Computed values

Formula & Symmetry & System & Functional & Energy of formation [eV] \\
\hline
InSbSe₂ & R3̄m & neutral point defect V_Sb, antimony-rich environment & r2SCAN+rVV10 & -0.19 \\
HgP₂ & P6₃/mmc & neutral point defect V_Hg, mercury-rich environment & r2SCAN+rVV10 & 0.44 \\